Computed values

compound	symmetry	theory	result
CeNI	P4/nmm	r²SCAN+rVV10	electron mass (in the ab plane) 15 m_e
Na$_2$MnF$_5$	P2$_1$/c	r²SCAN+U	electron mass (along b) 17 m_e
KSnS$_4$	P2$_1$/c	r²SCAN+rVV10	electron mass (along b) 1.6 m_e; electron mass (at 6° from the normal to the ab plane) 2.0 m_e; electron mass (at 6° from a) 2.4 m_e
RbIn(CO$_3$)$_2$	R$\bar{3}$	r2SCAN	electron mass (in the ab plane) 0.63 m_e; electron mass (along c) 13 m_e
Li$_4$GaAl$_3$O$_8$	R$\bar{3}$m	r2SCAN	electron mass (in the ab plane) 0.46 m_e; electron mass (along c) 0.85 m_e
SmTbO2Te	I4mm	r2SCAN	electron mass (in the ab plane) 1.6 m_e
NiRe2O8	C2/m	r²SCAN+U+rVV10	electron mass (at 15° from the normal to the bc plane) 1.7 m_e; electron mass (along b) 11 m_e; electron mass (at 15° from c) 17 m_e
C$_6$H$_2$O$_2$Cl$_4$·3H$_2$O	P$\bar{1}$	r²SCAN+rVV10	electron mass (at 3° from b) 0.47 m_e; electron mass (at 5° from the normal to the ab plane) 2.6 m_e; electron mass (at 5° from a) 8.7 m_e
Rb$_3$NaV$_2$Cl$_9$	C2/m	r²SCAN+U+rVV10	electron mass (at 19° from [101]) 5.6 m_e; electron mass (along b) 45 m_e
GeClF	P1	r²SCAN+rVV10	electron mass (at 9° from [1−1−1]) 1.0 m_e; electron mass (at 21° from [101]) 1.9 m_e; electron mass (at 16° from [11−1]) 2.6 m_e
CaCuV$_2$O$_7$	P2/c	r2SCAN	electron mass (along c) 7.1 m_e; electron mass (along b) 28 m_e
Y$_3$ONSe$_2$	C2/m	r2SCAN	electron mass (along b) 0.43 m_e; electron mass (at 10° from c) 3.1 m_e; electron mass (at 10° from the normal to the bc plane) 6.0 m_e
Sr$_3$PbTe$_4$	P4/mmm	r²SCAN+rVV10	electron mass (in the ab plane) 0.15 m_e; electron mass (along c) 4.3 m_e
TlSbP2Se6	P21	r²SCAN+rVV10	electron mass (at 11° from [10−1]) 0.61 m_e; electron mass (at 10° from [101]) 1.4 m_e; electron mass (along b) 2.3 m_e
NiTa$_2$Te$_2$O$_{10}$	P$\bar{1}$	r²SCAN+U	electron mass (at 9° from [01−1]) 0.62 m_e; electron mass (at 5° from [011]) 2.6 m_e; electron mass (at 11° from the normal to the bc plane) 5.8 m_e
TlMg$_4$Mn$_6$O$_{15}$	R32	r²SCAN+U	electron mass (in the ab plane) 3.2 m_e; electron mass (along c) 1.9 m_e
Rb$_3$NpO$_4$	P2/c	r2SCAN	electron mass (at 7° from c) 8.4 m_e
SrLa$_2$Se$_4$	I$\bar{4}$2d	r²SCAN+rVV10	electron mass (in the ab plane) 0.92 m_e; electron mass (along c) 0.58 m_e
C$_{18}$H$_{18}$Cl$_2$N$_2$O$_2$	P$\bar{1}$	r²SCAN+rVV10	electron mass (at 18° from the normal to the bc plane) 2.1 m_e; electron mass (at 18° from b) 5.0 m_e; electron mass (at 5° from the normal to the ab plane) 7.8 m_e
Na$_2$CrTi$_2$Se$_6$	P$\bar{1}$	r2SCAN	electron mass (at 9° from a) 1.0 m_e; electron mass (at 8° from the normal to the ac plane) 2.6 m_e; electron mass (at 4° from c) 8.1 m_e
Rb$_2$Pd$_4$U$_6$S$_{17}$	P4/mnc	r2SCAN	electron mass (in the ab plane) 3.1 m_e; electron mass (along c) 4.6 m_e
K$_2$Ac$_2$NpS$_6$	C2/m	r²SCAN+rVV10	electron mass (along b) 4.9 m_e; electron mass (at 2° from a) 7.6 m_e
Ba$_3$ThS$_7$	Imm2	r²SCAN+rVV10	electron mass (along a) 0.23 m_e; electron mass (along c) 1.1 m_e; electron mass (along b) 17 m_e
SmEr$_3$S$_6$	P2$_1$/m	r2SCAN	electron mass (along b) 0.40 m_e; electron mass (at 8° from the normal to the ab plane) 0.91 m_e; electron mass (at 8° from a) 1.6 m_e
Pb2Zr3S8	C2/m	r²SCAN+rVV10	electron mass (along b) 0.44 m_e; electron mass (at 12° from a) 0.46 m_e; electron mass (at 12° from the normal to the ab plane) 4.1 m_e
BaBi2S4	Cmcm	r²SCAN+rVV10	electron mass (along a) 0.16 m_e; electron mass (along b) 0.39 m_e; electron mass (along c) 1.0 m_e
CoSnF$_6$·6H$_2$O	P$\bar{1}$	r²SCAN+U+rVV10	electron mass (at 2° from [111]) 0.70 m_e; electron mass (across that direction) 0.75 m_e
Li$_2$CrO$_2$F	P$\bar{3}$m1	r²SCAN+U	electron mass (in the ab plane) 3.0 m_e
Ca$_3$BiTe	Cmce	r²SCAN+rVV10	electron mass (along c) 0.47 m_e; electron mass (along b) 0.73 m_e; electron mass (along a) 1.1 m_e
C5H6CdCl3N3O2	C2/c	r²SCAN+rVV10	electron mass (along b) 4.2 m_e; electron mass (along c) 7.5 m_e
CrSbTe3	Pnma	r²SCAN+rVV10	electron mass (along c) 1.1 m_e; electron mass (along b) 1.1 m_e; electron mass (along a) 2.2 m_e
RuCrSr$_4$O$_8$	Cmmm	r²SCAN+U	electron mass (along c) 1.8 m_e; electron mass (along a) 1.9 m_e; electron mass (along b) 10 m_e